We ran r2SCAN molecular dynamics on one impact of a neutral 25 eV He atom on pristine W(100) (incident along the normal, on a line that passes 1.86 Å from W at the top and 1.91 Å from W at the top, slab at 0 K, depths below the host's highest atom, negative above it) (remark: one trajectory, not a mean) and found that its potential energy gain after 12.3 fs is 12.23 eV, its potential energy gain after 14.8 fs is 7.79 eV, its potential energy gain after 38.7 fs is 22.33 eV, its potential energy gain after 49.2 fs is 12.45 eV, its potential energy gain after 91.6 fs is 15.67 eV and its potential energy gain after 149.1 fs is 14.43 eV.

When C on Ga's site with added H near the interface of Si3N4 on the polar faces of GaN (3.7 Å into the GaN from interface 1, the Ga face, (0001), of GaN against Si3N4) is calculated with HSE06 (remark: one site in one model; the passivant doesn't stay bonded at the defect; not checked against measurements), the reaction energy ΔE of passivation by atom exchange with H<sub>2</sub> molecules, for a Fermi level in the middle of the GaN band gap (ΔE < 0 if exothermic) is -1.27 eV.

We ran r²SCAN on an O atom (neighbours In at 2.15 Å (which has 5 O), In at 2.16 Å (6 O), In at 2.18 Å (6 O), In at 2.42 Å (5 O); 2.75 Å from the defect) at an O vacancy (charge 0; the missing O was bonded to 4 In; nearest metals In at 1.8 Å, In at 1.9 Å, In at 2.2 Å, In at 2.9 Å and In at 3.5 Å) in amorphous In2O3 (remark: such values missed their lab check; a learned potential made the glass; it may ionize in a larger cell) and found that its electric quadrupole coupling constant C_Q of the O-17 nucleus is -2.51 MHz and its asymmetry parameter η of the electric field gradient tensor is 0.57.

When Re on the Si site in 4H-silicon carbide (space group P6<sub>3</sub>mc, no. 186) (4H polytype, charge 0, spin 1/2, on the hexagonal site of Si, about Cs symmetry, nucleus: Si with 4 C at 1.88 to 1.89 Å, 3.14 Å from the atom with the most spin, mean of 2 alike) is calculated with r2SCAN on HSE06 geometries (remark: a mean over unlike nuclei or directions; the isotropic part lacks core polarization), the A<sub>iso</sub>(²⁹Si) is -12.5 MHz and the b(²⁹Si) (A∥ = a + 2b) is -1.41 MHz.

When the gas-phase protolysis YCp3 + CH3OH → Y(CH3O)Cp2 + CpH is calculated with ωB97X-D3(BJ), the ΔS‡(298 K, 1 bar) relative to separated reactants on the singlet surface is -150.0 J/(mol K) and the ZPVE term in the enthalpy barrier for the singlet channel with respect to infinitely separated reactants is -11.5 kJ/mol.

When Ti on the Si site in sinoite (disilicon dinitride oxide) (net spin 1 μB at charge -1 and 2 μB at charge -2) is calculated with HSE06 (remark: one charge is never the lowest (negative U); such values missed their lab check), the Franck–Condon shift d<sub>FC</sub> in charge state -1, from the geometry of charge state -2 is 0.90 eV, the dimensionless Huang–Rhys coupling constant S for the defect relaxing in charge state -1 from its charge -2 geometry is 16, the effective vibrational quantum ħΩ at charge -1 along the generalized coordinate Q between charge states -1 and -2 is 48 meV, the Franck–Condon shift d<sub>FC</sub> in charge state -2, from the geometry of charge state -1 is 0.83 eV, the dimensionless Huang–Rhys coupling constant S for the defect relaxing in charge state -2 from its charge -1 geometry is 15 and the effective vibrational quantum ħΩ at charge -2 along the generalized coordinate Q between charge states -1 and -2 is 44 meV.

When a vacancy on the Al sublattice paired with the H interstitial in theta-alumina (charge +1, spin 3/2, on the Al site with 4 O at a mean 1.77 Å, about Cs symmetry, nucleus: Al with 6 O at 1.84 to 1.96 Å, part of the defect, 3.49 Å from the atom with the most spin) is calculated with HSE06 (remark: the isotropic part lacks core polarization), the smallest-magnitude principal value of the ²⁷Al hyperfine tensor is -19.4 MHz, the intermediate-magnitude principal component of A(²⁷Al) is -20.4 MHz and the principal ²⁷Al hyperfine coupling of largest magnitude is -20.9 MHz.

We ran DD-RSH-CAM on Re on the Ti site in tetragonal lead titanate and found that its d<sub>min</sub>(Re–O), q = +3 is 1.70 Å, its displacement of Re from the lattice site in charge state +3 is 0.25 Å, its d<sub>min</sub>(Re–O), q = +2 is 1.68 Å, its displacement of Re from the lattice site in charge state +2 is 0.23 Å, its d<sub>min</sub>(Re–O), q = +1 is 1.77 Å and its displacement of Re from the lattice site in charge state +1 is 0.26 Å.